First-principles data

- amorphous oxide with a metal composition of In:Ga:Zn = 1:2:1, O atom (bonded to 1 In, 1 Ga and 1 Zn; 3.22 Å from the defect) at interstitial H (charge -1; as H on metal; nearest metals Ga at 1.6 Å, Ga at 2.4 Å, Ga at 2.7 Å, Ga at 2.8 Å and Zn at 3.4 Å): DFT (r2SCAN) (remark: such values missed their lab check; a learned potential made the glass; usually not the lowest form at this charge) quadrupole coupling C_Q of ¹⁷O 5.97 MHz, field-gradient asymmetry η 0.21
- Si–N scission reaction between F⁻ and a water-solvated silicon nitride cluster (SiH(OH)₂-NHSiH₃), microsolvated by 3 extra waters, 1 mol/L etchant, associative route: DLPNO-CCSD(T)/CBS//B3LYP-D4 plus ωB97M-V/SMD solvation (remark: this method missed its lab check) Gibbs energy of the reactant complex relative to the separated reactants (25 °C) 25.8 kJ/mol, Gibbs energy of the first transition state relative to the separated reactants (Si-F forms, 25 °C) 38.2 kJ/mol, Gibbs energy of the first intermediate relative to the separated reactants (adduct, 25 °C) 31.7 kJ/mol, Gibbs energy of the second transition state relative to the separated reactants (H transfer, 25 °C) 68.3 kJ/mol, Gibbs energy of the second intermediate relative to the separated reactants (adduct, 25 °C) 58.2 kJ/mol, Gibbs energy of the product complex relative to the separated reactants (25 °C) 2.1 kJ/mol
- ZnTe (F-43m), Ge on Te's site, in the growth that favours it most, with chemical potentials relative to the elements of 0 eV for Ge and -1.07 eV for Te: r²SCAN+rVV10 with HSE06 band edges + a polaron self-interaction correction (remark: not checked against measurements) formation energy with Fermi level at valence band top (charge -1) 2.74 eV, formation energy with Fermi level in mid gap 1.58 eV
- O-site N in amorphous In-Ga mixed oxide ([In]:[Ga] = 2:1), oxygen site, original nearest neighbors: Ga 1.90 Å, In 2.14 Å, In 2.20 Å, In 2.43 Å: DD-PBE0 (remark: a learned potential made the glass; not checked against measurements, and a related check on crystals missed; one site in one model) transition level below conduction band (+1/-1) 0.92 eV, transition level above valence band (+1/-1) 2.30 eV
- pristine Si(001)(2×1), band of the Si-Si stretch of SiH2 bonded to C and Si (mixed with the motion of the slab's own bonds; one mode per cell) at the reacting site after the step SiH3CH3(g) → SiH2CH3* + H* (at the two atoms of one dimer (bare Si and bare Si)), simulation cell of 2.4 nm²: rev-vdW-DF2 (remark: not checked against measurements; the product may have lower forms) infrared intensity (per cell, field normal to the surface) 0.7 km/mol
- Au3Cd5 (I4/mcm), r2SCAN structure: r²SCAN + Boltzmann transport with a constant mean free path (remark: this method missed its lab check) apparent carrier density from the size of the mean Hall coefficient at 295 K 1.12 ×10²² cm⁻³, Hall mobility at 295 K per nm of mean free path 2.47 cm²/(V s)
- amorphous In-Ga-Zn oxide (In:Ga:Zn = 1:4:1), In atom (bonded to 5 O at 2.03 to 2.27 Å) (the higher in coupling of 2 such), defect-free, quenched sample 2: r²SCAN with semicore states (remark: such values missed their lab check, which had only other elements; a learned potential made the glass) quadrupole coupling C_Q of ¹¹⁵In -286 MHz
- intermediate of the proton-transfer (protolysis) reaction Rh(CH₂CHCH₂)(CO)₂ + HI → RhI(CO)₂ + CH₃CHCH₂ in the gas phase, singlet, of the bonds the reaction breaks or makes it has only Rh-C (old) and Rh-I (new): ωB97X-D3(BJ) H-C distance (bond that the reaction forms) 2.50 Å, H-C Mayer bond order (bond that the reaction forms) 0.03
- Th at the Σ7 (321)[-111] symmetric tilt grain boundary in fcc Ir, one solute atom per 0.83 nm²: DFT (PBEsol) (remark: only its sign in r2SCAN was checked against measurements) Rice-Wang change in the work of separation per solute atom (negative if embrittling) (solute at its most stable site on either fracture surface) -3.15 eV
- aqueous species Zr(H₃SiO₄)(OH)₄(H₂O)⁻, octahedral, singlet, ligand bound by 1 O, protonated at O ×3; ligand, in any protonation state: silicate: ωB97M-V/SMD//B3LYP-D4 with 12 explicit outer waters total intrinsic atomic orbital charge on the outer waters -0.12 e
- loss of one H atom from adsorbed SiH₃F to the surface, forming SiH₂F* and H*, on Si-terminated NbSi₂(101̄2): rev-vdW-DF2 (remark: not checked against measurements) reaction energy (each species adsorbed separately) -0.34 eV
- amorphous Ru65O35, melt-quenched: r²SCAN on PBEsol geometries (remark: not fully relaxed; a learned potential made the glass) rough share of the projected density of states at the Fermi level (on Ru) 92 %, rough share of the projected density of states at the Fermi level (on O) 8 %
- TaCl₅ + AlCl₃ → AlCl₄ + TaCl₄ reaction with all species adsorbed on Al-terminated Al₃Ta(110): rev-vdW-DF2 (remark: this method puts whole depositions too far uphill; the program warned about an electronic state) reaction energy (each species adsorbed separately) -0.80 eV
- gas-phase ion-pair formation e⁻ + CuH(dmap) → CuH⁻ + dmap⁺ (rearranged) + e⁻, dmap: 1-dimethylamino-2-propoxo: r²SCAN-D4//ωB97X-D3(BJ) (remark: not checked against measurements) thermochemical threshold energy at 0 K 7.35 eV
- gas-phase dissociation AlMe(NMe2) → Al(NMe2) + CH3: r²SCAN-D4//ωB97X-D3(BJ) (remark: not checked against measurements) bond dissociation energy at 0 K 1.77 eV
- polar orthorhombic (Pca21) Hf0.5Zr0.5O2 with Zn on 3.12% of the cation sites and compensating vacancies on 1.56% of the O sites, (111) film at 0% biaxial strain, one quasi-random Zr16Hf15ZnO63 cell: DFT (PBEsol) (remark: not checked against measurements) mean static permittivity (at fixed strain) 24.4, static permittivity normal to the film (at fixed strain) 24.5, mean optical permittivity 5.29, static permittivity along the long axis a (at fixed strain) 21.2, static permittivity along b (at fixed strain) 26.4, static permittivity along the polar axis c (at fixed strain) 25.7
- ZnCl₂(ads) on Cu(111): detailed balance with unit sticking on r²SCAN+rVV10//rev-vdW-DF2 (remark: the same calculation in rev-vdW-DF2 missed its lab check on binding energies; some starts fell apart, so it may be short-lived) log10 of the desorption rate constant in s⁻¹ (200 °C) -2.2, log10 of the desorption rate constant in s⁻¹ (300 °C) 0.8, log10 of the desorption rate constant in s⁻¹ (400 °C) 2.8
- reaction RhCl* + H* → Rh* + HCl* on Al/Rh-terminated RhAl(110): RPBE//rev-vdW-DF2 (remark: this method puts whole depositions too far uphill) reaction energy (each species adsorbed separately) 1.10 eV
- gaseous TaCl2(NMe2), name: dichloro(dimethylamido)tantalum: ωB97M-V//ωB97X-D3(BJ) (remark: a ground state's spin is unsure; spin-contaminated) electronic energy of the triplet relative to the singlet 0.11 eV
- CH3N(CH3)CH2CHNCH3 adsorbed on Ni/Si-terminated NiSi(111): rev-vdW-DF2 (remark: this method missed its lab check on binding energies) harmonic free energy of adsorption at 10 Pa (200 °C) -1.15 eV, harmonic free energy of adsorption at 10 Pa (300 °C) -0.82 eV, harmonic free energy of adsorption at 10 Pa (400 °C) -0.50 eV
- Ti (P63/mmc), open step along [1-100] on the (0001) surface, unreconstructed, one layer high, from the vicinal (11-24) surface with terraces 2.9 Å wide, mean of two alternating steps: r²SCAN+rVV10 on rescaled PBEsol geometries (remark: run without spin, though a magnetic state lies lower; such dipoles came out smaller than the few measured ones) step dipole moment per period (positive if it lowers the work function) 0.638 D
- amorphous oxide with a metal composition of In:Ga:Zn = 4:2:3, In atom (bonded to 4 O; 3.99 Å from the defect) at an O vacancy holding one H (charge -1; as H on metal; the missing O was bonded to 2 In and 1 Ga; nearest metals In at 1.9 Å, In at 2.1 Å, Ga at 2.9 Å, In at 3.1 Å and Ga at 3.2 Å): LAK on r²SCAN geometries (remark: such values missed their lab check, which had only other elements; a learned potential made the glass; it may ionize in a larger cell; metals trap two of the electrons, and in HSE06 such forms are almost never as stable as charge +1; includes a lasting rearrangement of the glass) quadrupole coupling C_Q of ¹¹⁵In 363 MHz
- alpha-AlF₃, Co-on-Al substitution, each chemical potential set to the energy per atom of the pure element: hybrid DFT (HSE06) (remark: a hybrid suits this metal reservoir poorly; not checked against measurements) formation energy with Fermi level in mid gap 5.74 eV, most stable charge with Fermi level in mid gap -1 e, formation energy with Fermi level at valence band top (charge +1) 5.08 eV, formation energy with Fermi level at valence band top (charge 0) 6.12 eV, formation energy with Fermi level at valence band top (charge -1) 11.00 eV
- Re2C (P63/mmc), averaged over orientations, single crystal with fully diffuse surfaces: r²SCAN + a Boltzmann size-effect model (remark: not checked against measurements; its bulk resistivity comes from a calculation that missed its lab check) thin-film resistivity at 295 K (5 nm thick) 21.2 μΩ cm, thin-film resistivity at 295 K (10 nm thick) 15.3 μΩ cm, thin-film resistivity at 295 K (20 nm thick) 12.0 μΩ cm, thin-film resistivity at 295 K (50 nm thick) 10.0 μΩ cm
- Si at the Σ7 [0001] symmetric tilt grain boundary with (213̄0) boundary plane in hcp Ru, substitutional (Ru replaced), solute loading 3.28 atoms per nm²: r²SCAN + Landauer transport (remark: this method missed its lab check on pure metals' clean boundaries; the solute changed the boundary's structure; may not be converged) specific resistance added to the clean boundary's 0.222 fΩ m², specific resistance 0.798 fΩ m², mean electron reflection probability 53.9 %, Landauer conductance per area 0.6756 ×10¹⁵ S/m²
- diffusion of the interstitial H along the Σ3 (111)[1-10] symmetric tilt grain boundary in CsCl-type IrAl: RPBE (remark: not checked against measurements) migration barrier (along [1-10]) 0.77 eV, migration barrier (along [11-2]) 0.77 eV, migration barrier in the easiest direction minus the bulk's 0.21 eV, migration barrier in the easiest direction minus the bulk's, plus the segregation energy -1.20 eV
- β-Si3N4(0001) with 6.0 OH and 6.0 NH per nm², carrying the product of Ru(dmbd)(CO)3 → Ru(dmbd)(CO)2* + CO, H2 adsorbed, supercell area of 1.50 nm²: optB88-vdW//r²SCAN+rVV10 (remark: not checked against measurements; the slab has a lower form) molecular adsorption energy (negative if bound) -0.11 eV
- dissociation of SiHBr₃* into SiBr₃* and H* on the Si-terminated TiSi(210) surface (lattice parameters b < c < a): rev-vdW-DF2 (remark: not checked against measurements) reaction energy (each species adsorbed separately) -0.40 eV
- regular Hf-O bond near the interface of monoclinic HfO2(001) on amorphous SiO2, 0.3 Å into the monoclinic HfO2 from interface 1, total charge 0, reaction: Hf-O + H2 → Hf-H + H-O: hybrid DFT (HSE06) (remark: one path at one site in one model; not checked against measurements) forward barrier 1.67 eV, reverse barrier 0.61 eV, reaction energy (final less initial state) 1.06 eV
- tetragonal Zr₂Si (I4/mcm), paired Zr and Si vacancies: PBEsol + transition-state theory with r²SCAN vibrations (remark: the same calculation in r2SCAN missed its lab check on diffusion in compounds; its lowest form is 2 × Si vacancy plus Si on Zr's site) log10 of the defect's own diffusion coefficient in cm²/s at 300 °C (along c) -10.9
- amorphous oxide of In and Zn in the atomic ratio 1:2, O atom (bonded to 1 In and 3 Zn; to 2 In and 3 Zn without the defect; 2.69 Å from the defect) at interstitial H (charge -1; as H on metal; nearest metals Zn at 1.5 Å, In at 2.2 Å, Zn at 2.5 Å, In at 2.6 Å and Zn at 2.8 Å): DFT (r2SCAN) (remark: such values missed their lab check; a learned potential made the glass; usually not the lowest form at this charge; includes a lasting rearrangement of the glass) quadrupole coupling C_Q of ¹⁷O 3.65 MHz, field-gradient asymmetry η 0.84
- borosilicate glass with four B to 15 Si (modelled as Si30B8O72), reaction Si-O + HF → Si-F + H-O of one molecule with one Si-O bond, at one 1.63 Å bond picked as typical, with the attacked Si bonded to 4 O, and the leaving O to 2 Si at an angle of 126° to the bond, at the transition state: r²SCAN+rVV10 (remark: the glass is a bond-switching model; the highest of 2 saddles) imaginary wavenumber with the rest of the glass held still 409 cm-1, distance from the attacked Si to the leaving O 1.78 Å, distance from the attacked Si to the molecule's F 1.95 Å, distance from the molecule's F to the transferred H 1.28 Å, distance from the leaving O to the transferred H 1.10 Å